Calculations on gaseous Ti(NMe2)(OH) (name: (dimethylamido)(hydroxo)titanium) with ωB97M-V//ωB97X-D3(BJ) yield a Ti 4s contribution to the orbital occupied by the extra electron at the optimized anion geometry of 59 %, a Ti 3d contribution to the orbital occupied by the extra electron at the optimized anion geometry of 24 %, a fraction of the excess-electron orbital not spanned by the occupied free-atom shells at the anion equilibrium geometry of 14 % and an RMS radius of the excess-electron orbital in the relaxed anion of 2.7 Å.